Calculated properties

r2SCAN with HSE06 band edges predicts that Co on La's site in La3AgSiS7 [P63] (remark: further charges may be stable) has a number of unpaired electrons per defect of charge +2 of 2, a number of unpaired electrons per defect of charge -1 of 3 and a number of unpaired electrons per defect of charge -2 of 2.